Simulation summary

## Fe<sub>3</sub>Zn<sub>4</sub> (I4/mmm, No. 139)
r2SCAN results
dip position in the reflection spectrum: 460 nm
R<sub>min</sub> at the reflectivity dip: 49 %

## V<sub>4</sub>ZnC<sub>2</sub>As (P-6m2, No. 187)
r2SCAN results
average V Bader charge: 1.27 e
average Zn Bader charge: -0.55 e
average C Bader charge: -1.81 e
average As Bader charge: -0.93 e

## Sr<sub>2</sub>Ca<sub>3</sub>Mg<sub>2</sub> (Cmmm, No. 65)
r2SCAN results
average Bader volume of Sr: 38.0 Å^3
average Bader volume of Ca: 29.2 Å^3
average Bader volume of Mg: 59.5 Å^3

## Ca2CuGe3 (Fmmm)
r2SCAN results
enthalpy of formation: -0.59 eV atom⁻¹

## Y<sub>3</sub>CoO<sub>6</sub> (Cmc2<sub>1</sub>, No. 36)
r2SCAN+U results
B<sub>0</sub>: 142 GPa

## ZnGa9Al2 (P4/mmm)
r2SCAN results
ε″ (interband, 0.5 eV): 180
ε″ (interband, 0.75 eV): 74
ε″ (interband, 1 eV): 40
ε″ (interband, 1.25 eV): 24
ε″ (interband, 1.5 eV): 20
ε″ (interband, 2 eV): 16

## ScMg<sub>2</sub>Au<sub>3</sub> (P4/mmm, No. 123)
r2SCAN results
average Bader volume of Sc: 10.7 Å^3
average Bader volume of Mg: 5.8 Å^3
average Bader volume of Au: 28.8 Å^3

## Mg<sub>2</sub>NbRh<sub>2</sub> (Cmmm, No. 65)
r2SCAN results
free-carrier plasma energy without interband screening: 4.69 eV
lowest bare plasma energy over all polarisations: 4.23 eV
lowest plasmon energy ħω_pl: 9.79 eV
localised surface plasmon Q factor (−ε<sub>1</sub>/ε<sub>2</sub>) for 633 nm light: 0.25
solar absorptance α<sub>s</sub> (opaque): 38 %
light transmittance τ<sub>v</sub> of a 10 nm layer: 21 %

## Ca3In2Si4 (C2/m)
r2SCAN results
minimum Si–Si interatomic distance: 2.47 angstrom
first-neighbor distance r(In–Si): 2.62 angstrom
first-neighbor distance r(Ca–Si): 2.91 angstrom

## Ni<sub>3</sub>AuGe<sub>6</sub> (R-3m, No. 166)
r2SCAN results
3d-projected local density of states at the Fermi level per eV per nickel atom: 0.38
5d-projected local density of states at the Fermi level per eV per gold atom: 0.10
4s-projected local density of states at the Fermi level per eV per germanium atom: 0.085
4p-projected local density of states at the Fermi level per eV per germanium atom: 0.21

## WMo (P4/nmm)
r2SCAN results
ε″ (interband, 3 eV): 25
ε″ (interband, 5 eV): 25

## Mg<sub>2</sub>RhAl<sub>6</sub> (P-3m1, No. 164)
r2SCAN results
first-neighbor distance r(Rh–Al): 2.56 angstrom
first-neighbor distance r(Mg–Al): 2.98 angstrom

## FeAs2O6 (C2/m)
r2SCAN+U results
dE_g/dP: 6.6 meV/GPa
computed slope of E<sub>g</sub> versus the natural logarithm of volume: -0.99 eV
computed change in the smallest direct energy gap per unit volumetric strain: -1.01 eV
volume scaling exponent of the magnetic moment: 0.02
bulk modulus B: 150 GPa

## Ba<sub>2</sub>NiAuAs<sub>2</sub> (P-6m2, No. 187)
r2SCAN+rVV10 results
ε″ (interband, 0.5 eV): 11
ε″ (interband, 0.75 eV): 16
ε″ (interband, 1 eV): 9.9
ε″ (interband, 1.25 eV): 9.6
ε″ (interband, 1.5 eV): 11
ε″ (interband, 2 eV): 7.8

## Mg<sub>2</sub>Al<sub>2</sub>S<sub>5</sub> (P-3m1, No. 164)
r2SCAN+rVV10 shifted to the HSE06 gap results
direct absorption onset at α = 1 μm⁻¹: 3.92 eV
computed optical absorption onset relative to E<sub>g</sub>: 0.98 eV
direct absorption onset at α = 10 μm⁻¹: 4.99 eV
α at 589 nm (direct transitions only): 0.00 per μm
ideal solar cell efficiency for a 0.5 μm thick absorber with direct absorption only: 0.7 %

## Bi14O16(SO2)(SO4)4 (C2)
r2SCAN results
average Bader volume of Bi: 20.1 Å^3
average Bader volume of S: 6.3 Å^3
average Bader volume of O: 14.8 Å^3